| Crystal | Symmetry | System | Functional | Remark | Result |
|---|---|---|---|---|---|
| CoAuGeSi | Pmn21 | (100) surface, 7.1 Å film | PBEsol | - | vacuum work function 4.76 eV |
| boron nitride (BN) | P-6m2 | two-dimensional crystal, 1 layer | rev-vdW-DF2 | - | E_form -1.31 eV atom⁻¹ |
| (11-20) Ge2SiC surface | R3m | 3.5 Å film | PBE | - | electron affinity χ 4.13 eV |
| WSiC2 | R3m | neutral antisite carbon on the tungsten sublattice (C_W), 28-atom cell, from the pure elements | r²SCAN | - | formation energy E_f 2.05 eV |
| nickel monoxide (NiO) | R-3m | antimony substituting for nickel (Sb_Ni), 1 in 14 | PBEsol | doubtful: the moment doesn't fit the electron count, so bands are partly filled on this k-mesh | net spin magnetisation per cell 1.434 μB; largest local spin magnetic moment μ_spin 1.268 μB |
| MnSiSb2 | P3m1 | - | PET-OMat-S (machine-learned potential) | - | lowest Γ-point phonon frequency excluding acoustic modes (imaginary reported as negative) 21.01 cm-1 |
| ScGaN2 | R-3m | (10-10) surface, 3.6 Å film | PBE | - | electron affinity χ 3.60 eV |
| tantalum disilicide (TaSi2) | - | thin film exposing the (0001) face, about 9 Å thick, with Sn for the outermost Si | PW91 | - | mean density of states in a window of roughly ±0.2 eV centred on EF 0.703 states/eV per atom |
| (11-20) Ga3P2As surface | P3m1 | 7.8 Å film | PBEsol | - | electron affinity χ 4.18 eV |
| (001) AlGaCu2O4 surface | Pnnm | 7.3 Å film | PBE | - | electron affinity χ 3.75 eV |
| W3SiC4 | P-43m | - | revPBE | - | atomic volume 12.5 Å3/atom |
| W2TiCN2 | P-6m2 | molybdenum substituting for tungsten (Mo_W), 1 in 8 | r2SCAN+rVV10 | - | substitutional energy -0.04 eV |